First-principles data

r2SCAN predicts that ordered KHf0.25Ti0.75S2 (R-3m) has a theoretical Eg of 0.0 eV.
MGGAC gives a sheet of MgSn2O3 (Pmmn) (2 layers) a theoretical Eg of 1.8 eV.